[DFT-r2SCAN] MnPdPtIn [I-4m2, #119]: states at the Fermi level per eV per atom of its element (Mn 3d) = 0.20, states at the Fermi level per eV per atom of its element (Pd 4d) = 0.26, states at the Fermi level per eV per atom of its element (Pt 5d) = 0.29, states at the Fermi level per eV per atom of its element (In 5s) = 0.058, states at the Fermi level per eV per atom of its element (In 5p) = 0.41
[DFT-r2SCAN] TiNbNi2Si4 [P4mm, #99]: states at the Fermi level per eV per atom of its element (Ti 3d) = 0.97, states at the Fermi level per eV per atom of its element (Nb 4d) = 0.65, states at the Fermi level per eV per atom of its element (Ni 3d) = 0.41, states at the Fermi level per eV per atom of its element (Si 3p) = 0.16
[DFT-r2SCAN] Sr3CaRh [C2/m, #12]: states at the Fermi level per eV per atom of its element (Sr 4d) = 0.56, states at the Fermi level per eV per atom of its element (Ca 3d) = 0.31, states at the Fermi level per eV per atom of its element (Rh 4d) = 0.19
[DFT-r2SCAN] ScSnO2 [R-3m, #166]: states at the Fermi level per eV per atom of its element (Sc 3d) = 0.016, states at the Fermi level per eV per atom of its element (Sn 5s) = 0.11, states at the Fermi level per eV per atom of its element (Sn 5p) = 0.21, states at the Fermi level per eV per atom of its element (O 2p) = 0.028
[DFT-r2SCAN] Y2Co2IrB6 [Cmmm]: states at the Fermi level per eV per atom of its element (Y 4d) = 0.20, states at the Fermi level per eV per atom of its element (Co 3d) = 0.82, states at the Fermi level per eV per atom of its element (Ir 5d) = 0.55, states at the Fermi level per eV per atom of its element (B 2p) = 0.21
[DFT-r2SCAN] Co2VSe4 [C2/m, #12]: states at the Fermi level per eV per atom of its element (Co 3d) = 0.42, states at the Fermi level per eV per atom of its element (V 3d) = 0.78, states at the Fermi level per eV per atom of its element (Se 4p) = 0.20
[DFT-r2SCAN] Ti3Ru4Ga [R-3m, #166]: states at the Fermi level per eV per atom of its element (Ti 3d) = 0.48, states at the Fermi level per eV per atom of its element (Ru 4d) = 0.41, states at the Fermi level per eV per atom of its element (Ga 4s) = 0.083, states at the Fermi level per eV per atom of its element (Ga 4p) = 0.37
[DFT-r2SCAN] Ba2Au3Al4Si [P-4m2]: states at the Fermi level per eV per atom of its element (Ba 5d) = 0.68, states at the Fermi level per eV per atom of its element (Au 5d) = 0.093, states at the Fermi level per eV per atom of its element (Al 3p) = 0.53, states at the Fermi level per eV per atom of its element (Si 3p) = 0.39
[DFT-r2SCAN] Ag2AuSn4 [C2/m, #12]: states at the Fermi level per eV per atom of its element (Ag 4d) = 0.059, states at the Fermi level per eV per atom of its element (Au 5d) = 0.11, states at the Fermi level per eV per atom of its element (Sn 5s) = 0.10, states at the Fermi level per eV per atom of its element (Sn 5p) = 0.40
[DFT-r2SCAN] Nb4Fe2In5 [P2/m, #10]: states at the Fermi level per eV per atom of its element (Nb 4d) = 0.60, states at the Fermi level per eV per atom of its element (Fe 3d) = 0.39, states at the Fermi level per eV per atom of its element (In 5s) = 0.016, states at the Fermi level per eV per atom of its element (In 5p) = 0.12
[DFT-r2SCAN] Zr3Co [I-42m, #121]: states at the Fermi level per eV per atom of its element (Zr 4d) = 1.00, states at the Fermi level per eV per atom of its element (Co 3d) = 0.66
[DFT-r2SCAN] LaIr2SnGe [P4/nmm]: states at the Fermi level per eV per atom of its element (La 5d) = 0.79, states at the Fermi level per eV per atom of its element (La 4f) = 0.093, states at the Fermi level per eV per atom of its element (Ir 5d) = 0.49, states at the Fermi level per eV per atom of its element (Sn 5s) = 0.064, states at the Fermi level per eV per atom of its element (Sn 5p) = 0.29, states at the Fermi level per eV per atom of its element (Ge 4s) = 0.023